Calculated properties

Crystal  Symmetry  Case  Method  Remark  Solute–vacancy binding enthalpy at 0 K (positive when the pair is bound) [eV]
MoC  P6̄m2, No. 187  vacancy-mediated migration of Bi, on the Mo sublattice, in a pair with one Mo vacancy  PBEsol on r²SCAN geometries  not checked against measurements; the host rearranges differently round the pair and the lone vacancy  1.51
RhAl  Pm-3m  Y migration by the vacancy mechanism, on Rh's site, paired with a vacancy of Rh  RPBE on r²SCAN geometries  not checked against measurements; may not be converged with the cell's size  0.33
ScAl  Pm3̄m, No. 221  vacancy-mediated migration of Mo, on the Al sublattice, in a pair with one Al vacancy  PBEsol on r²SCAN geometries  not checked against measurements  -0.16
NbC  Fm3̄m, No. 225  vacancy-mediated migration of Mg, on the Nb sublattice, in a pair with one Nb vacancy  PBEsol on r²SCAN geometries  not checked against measurements; the ideal crystal is unstable in this method  -0.09